DFT results

crystal & space group & system & functional & remark & result \\
\hline
oxygen vacancy (V_O) in amorphous indium gallium zinc oxide with In:Ga:Zn = 1:4:1 & - & average over sites, Fermi energy at the conduction band bottom, with respect to ½O$_{2}$ & HSE06 (relaxed in HSE06) & a learned potential made the glass; not checked against measurements & energy of formation for charge state +2 4.13 eV \\
non-crystalline Ta$_{2}$O$_{5}$ with 4.7 surface OH groups per square nanometer & - & reaction C5H13O3Si* + H2 → C5H14O3Si + H* at a full inhibitor layer of trimethoxy(propyl)silane (bound by Si(nPr)(OMe)3 + H* → SiC5H13O2* + CH4O; 1.6 per nm²), 1.27 nm² periodic slab model & r2SCAN+rVV10 & one patch of a glass that a learned potential made; the slab has a lower form & Bader net atomic charge of the reacting Ta at the saddle point 2.98 e; Bader net atomic charge of the reacting O at the saddle point -1.47 e \\
monoclinic O$_{2}$Zr & P2$_{1}$/c & erbium-on-zirconium substitution & r2SCAN & - & net atomic charge of Er from Bader analysis, defect charge state -1 2.20 e \\
gas-phase reaction AlH2(acac) → AlH(CH3C(O)CHC(CH2)O) + H2 & - & acac: acetylacetonate & optB88-vdW//PBE0-D3(BJ) & the same calculation in ωB97M-V missed its lab check on main-group barriers & ΔH‡ at 298 K for one step 177.2 kJ/mol \\
the reaction Pt(acac)* → Pt* + acac* on Si-terminated PtSi(011) (axes b < a < c) & - & acac: acetylacetonate & r2SCAN+rVV10//rev-vdW-DF2 & the same calculation in rev-vdW-DF2 missed its lab check & forward activation barrier from the adsorbed reactant 0.60 eV \\
free pair of neutral copper and lutetium atoms & - & collision treated classically, repulsive wall only, lowest state found, as a function of relative translational energy & scalar-relativistic MP2 & not checked against measurements; less sure, as one determinant describes the pair poorly & momentum transfer cross-section σ$_{mt}$ at a collision energy of 100 eV 4.06 Å²; momentum transfer cross-section σ$_{mt}$ at a collision energy of 300 eV 2.65 Å² \\
an O vacancy in amorphous InGaZnO4 & - & mean over 5 sites with 2 In + 1 Ga + 1 Zn around the O site, Fermi level at the conduction band minimum, against ½O2 & HSE06 & a learned potential made the glass; not checked against measurements; some of its traps are shallow in r2SCAN, and may ionise in a larger cell & energy of formation for charge state 0 3.34 eV \\
the gas-phase dissociative ionization e⁻ + CrF4 → CrF3⁺ + F + 2 e⁻ & - & - & PBE0-D3(BJ)//ωB97X-D3(BJ) & not checked against measurements & thermochemical threshold at 0 K 15.08 eV \\
RhCl(PF3)2 on H-precovered Rh(111) (12.7 H/nm²) & - & surface cell area 1.57 nm² & RPBE//rev-vdW-DF2 & the same calculation in rev-vdW-DF2 missed its lab check on clean surfaces; it may split as it lands & shift in adsorption energy vs. the clean surface (positive if weaker) 0.31 eV \\
gas-phase ion-pair formation e⁻ + SnEtCl3 → SnEtCl2⁺ + Cl⁻ + e⁻ & - & - & r2SCAN-D4//ωB97X-D3(BJ) & not checked against measurements & thermochemical threshold at 0 K 7.82 eV \\
oxygen vacancy (V_O) in amorphous indium gallium zinc oxide with In:Ga:Zn = 2:1:1 & - & number of atoms: 171, sample index: 2, Fermi level: CBM, reference: ½O$_{2}$ & HSE06 (relaxed in HSE06) & a learned potential made the glass; not checked against measurements & formation energy at the most stable site in charge state 0 2.59 eV \\
aqueous-phase [Si(C$_{6}$H$_{4}$NO$_{2}$)(OH)$_{3}$] & - & trigonal bipyramidal, singlet, ligand bound by 1 carboxyl O and 1 ring N; ligand, in any protonation state: picolinate & ωB97M-V/SMD//B3LYP-D4 with no outer waters & - & HOMO eigenvalue -10.308 eV; ε$_{LUMO}$ (orbital may be diffuse) -0.191 eV; continuum solvation free energy ΔG$_{solv}$ -76.8 kJ/mol; electric dipole moment (μ) 8.25 D \\
m-HfO$_{2}$ & - & hafnium-site vacancy, spin magnetic moments of 1 and 0 μB in charge states +1 and 0, respectively & HSE06 & the same atoms are lower as another defect; the host also self-traps holes; from an extrapolated curve; such barriers missed their lab check, and real ones can be far lower & classical activation energy for hole capture at charge 0, from the CC diagram 0.03 eV; Marcus hole-capture barrier, q = 0 0.06 eV \\
the aqueous equilibrium [In(NH2OH)(H2O)5]³⁺ + NH2OH ⇌ [In(NH2OH)2(H2O)4]³⁺ + H2O & - & ligand, in any protonation state: hydroxylamine & ωB97M-V/SMD//B3LYP-D4 with 12 explicit outer waters plus a DLPNO-CCSD(T) correction found without them & the same calculation in ωB97M-V/SMD missed its lab check; the method's mean absolute error on like measurements is 2.3 log units & base-10 logarithm of the binding constant K at 25 °C 1.3 \\
Ge(001)-(2×1), bare except at the reaction site & - & reaction H* + H* → H2(g) (recombinative desorption) at the two atoms of one dimer (Ge-H and Ge-H), 2.56 nm² simulation cell & RPBE//r2SCAN+rVV10 & r2SCAN+rVV10 missed its lab check on barriers; a higher saddle may lie on the way; other bonds change too; the surface rearranged as it relaxed & activation energy E$_{a}$ 1.74 eV; reverse barrier from the adsorbed products 1.03 eV \\
gaseous BClBr & - & name: bromochloroboron & ωB97M-V//ωB97X-D3(BJ) & - & energy of the relaxed cation relative to the cation at the neutral geometry -1.42 eV; E(anion, optimized) − E(anion, neutral geometry) -0.70 eV \\
step in which adsorbed CH$_{3}$C(CH)(CH$_{3}$)NH$_{2}$ and adsorbed O react to give adsorbed CH$_{3}$C(C)(CH$_{3}$)NH$_{2}$ and adsorbed OH on Mo(110) & - & - & RPBE//rev-vdW-DF2 & not checked against measurements & reaction energy at infinite separation of the adsorbed species 0.57 eV \\
HfO$_{2}$:La (6.25 cat%) in the monoclinic P21/c phase with compensating V_O on 1.56% of sites & - & polar-phase (111) in-plane lattice, ε$_{∥}$ = +1%, this phase in its lowest-energy epitaxial orientation, single quasirandom Hf$_{30}$La$_{2}$O$_{63}$ supercell & r2SCAN+rVV10 & - & average Born effective charge of La 4.32 e; average Born effective charge of Hf 5.14 e; average Born effective charge of O -2.58 e \\
non-crystalline SiO$_{2}$ with 4.1 surface OH groups per square nanometer & - & reaction OH* + PhCOOH → C7H5O2* + H2O (PhCOOH = benzoic acid), 1.45 nm² supercell, gas pressure 10 Pa & transition-state theory on optB88-vdW//r2SCAN+rVV10 & r2SCAN+rVV10 missed its lab check on sticking probabilities; an unconfirmed saddle; one patch of a glass that a learned potential made; the slab has a lower form; with estimated vibrations & Arrhenius E$_{a}$ of the reaction from the adsorbed state at 250 °C 1.26 eV; log10 of the rate constant from the adsorbed state in s⁻¹ at 250 °C 2.3; log10 of the rate constant of the reverse reaction in s⁻¹ at 250 °C 6.3; log10 γ (γ = reaction probability per collision) at 250 °C -2.2 \\
amorphous In-Ga-Zn oxide (In:Ga:Zn = 1:2:1) & - & Zn atom (bonded to 4 O; 2.92 Å from the defect) at an O vacancy (charge +2; the missing O was bonded to 1 Ga and 3 Zn; nearest metals Zn at 2.2 Å, Zn at 2.4 Å, Ga at 2.7 Å, Zn at 2.9 Å and In at 3.5 Å) & LAK on r2SCAN geometries & such values missed their lab check; a learned potential made the glass; the sign means little, as η is near 1 & ⁶⁷Zn quadrupole coupling C_Q (eQV_zz/h) 32.9 MHz \\
gaseous ReC5O5 in the saturated vapor over solid Re2(CO)10 & - & molecular crystal, space group C2/c, Z = 2 in the primitive cell & r2SCAN+rVV10//rev-vdW-DF2 & the same calculation in rev-vdW-DF2 missed its lab check on differences between like compounds; melting and decomposition are ignored & mole fraction in the saturated vapor at a total pressure of 1 Torr 4.7e-10 \\
gas-phase dissociation BMe2Br → BMe2 + Br & - & - & r2SCAN-D4//ωB97X-D3(BJ) & not checked against measurements & bond dissociation energy at 0 K 4.47 eV \\
W & Im-3m & Zn solute–vacancy exchange jump into a neighboring W site, jump distance 2.74 Å, fractional displacement (0.5, 0.5, 0.5) & RPBE & not checked against measurements & migration barrier 0.32 eV \\
Ir single atom + V_S(top) in free-standing 1T-HfS$_{2}$ monolayer & - & - & rev-vdW-DF2 on r2SCAN+rVV10 geometries & not checked against measurements & through-layer migration barrier for an atom landing on the upper face, relative to its landing site 1.67 eV; E$_{b}$(bottom→top) through the sheet, referenced to the landing site 1.63 eV \\